{"formula": "Ga2 In1 Lu1 O6", "sg": "R3", "case": "biaxial ε∥ = -1.6%, (0001) plane", "xc": "DFT (PBEsol)", "calculated band gap [eV]": 2.68}
{"formula": "zinc-blende CdTe", "sg": "F-43m", "case": "biaxial ε∥ = +1%, (110) plane", "xc": "DFT (PBEsol)", "calculated smallest direct gap [eV]": 0.550, "measured": "unstrained CdTe (β, F-43m): band gap = 1.44 eV (300 K)"}